Ba2InReO6 [Fm-3m], Cd_In, 1 in 4 | PBEsol | cell parameter a 8.225 Å | mean dopant–neighbour distance over the 6 closest atoms 2.214 Å | change in average atomic volume 0.775 %